Simulation summary

tetragonal Ag5Cu2 [I4/mmm] was studied in r2SCAN, where its electronic density of states near the Fermi level (within about 0.2 eV) equals 0.272 states/eV per atom, its isotropic shear modulus μ (Hill approximation) equals 32.30 GPa, its Young's modulus (Voigt–Reuss–Hill average) equals 88.55 GPa, its C11 equals 157.5 GPa, its C12 equals 76.25 GPa and its C13 equals 107.7 GPa.
Within LDA, tetragonal Ir5GaAl4 [P4/mmm] (+3% shear strain between [110] and [001]) is found to have an electronic density of states near the Fermi level (within about 0.2 eV) of 0.310 states/eV per atom.
Within PBEsol, tetragonal Fe2ZnSi [P4/mmm] (+4.5% uniaxial strain along [001]) is found to have an electronic density of states near the Fermi level (within about 0.2 eV) of 1.004 states/eV per atom, a mean Fermi speed of 2.639 10⁵ m/s, a degree of spin polarisation around E_F of -59.65 %, a largest local magnetic moment (spin contribution) of 0.744 μ_B, a spin-orbit-induced magnetic anisotropy energy (positive for an easy axis) of 0.037 meV/atom and a uniaxial magnetocrystalline anisotropy constant K_u (positive for easy axis) of 0.537 MJ/m³.
hexagonal TiO (titanium monoxide) [P-62m] was studied in HSE06, where its electronic density of states near the Fermi level (within about 0.2 eV) equals 0.060 states/eV per atom.